compound & case & functional & remark & binding energy (positive if bound) relative to 2 separate atoms of interstitial F 5.2 Å into the amorphous Al2O3 (Fermi level at mid-gap of Al0.25Ga0.75N) [eV] & binding energy (positive if bound) relative to 2 separate atoms of interstitial F 5.2 Å into the amorphous Al2O3 (Fermi level at the CBM of Al0.25Ga0.75N) [eV] \\
\hline
O vacancy with added 2 F near the interface of Al2O3 on Al0.25Ga0.75N(0001) & interface 2, Al0.25Ga0.75N (000-1) (N face)/amorphous Al2O3, d = 1.1 Å into the Al2O3 & DFT-HSE06 & one site in one model; the defect moves or rebonds away from this site; not checked against measurements & 3.21 & -0.51 \\